formula; space group; system; theory; result
Fe2Ni; I4/mmm, #139; -; r2SCAN; "rigidity modulus 41 GPa; E-modulus 114 GPa"
AlTiSbO6; P42nm, #102; -; r2SCAN; "α_V/3 at 300 K (r2SCAN, full QHA) 5.1 ppm/°C; absolute ratio of negative- to positive-Grüneisen mode contributions to thermal expansion at 300 K, calculated with r²SCAN 4 %; phonon thermal conductivity divided by linear expansion coefficient at 300 K from r2SCAN 3.06 MW/m"
hexagonal Pd2As; -; -; r2SCAN; formation energy -0.36 eV atom⁻¹
AlSnF5; C2/m, #12; -; r2SCAN; magnetic moment 0.00 μB/atom
CaRu2H6; Pnma, #62; temperature: 300; r2SCAN; c-axis lattice thermal conductivity at 300 K from the Boltzmann transport equation with r2SCAN 5.35 W/m·K
PtCrNbO6; P312; -; r2SCAN; "volumetric mass density 7.59 g/cm3; energy relative to the most stable decomposition products 48 meV/atom; atomisation energy per atom 5.60 eV atom⁻¹"
Ni2MnS3; P63/mmc; -; Meep, on r2SCAN with the gap of HSE06; "polarization extinction ratio (PER) of the wire grid at 193 nm 37.0 dB; wire-grid transmission for the passed polarisation at 193 nm 25 %"
Tl2Ta4O11; C2/c; -; r2SCAN; calculated electronic band gap 2.57 eV